Simulation summary

At the DFT-r2SCAN level, molybdenum at the Σ3 (111) coherent twin boundary with a [1-10] tilt axis in fcc iridium (number of solute atoms per unit GB area = 1.3 nm⁻²) (remark: this method missed its lab check) shows a segregation energy from its most stable site in bulk Ir (negative if bound) (most stable site) of -0.08 eV.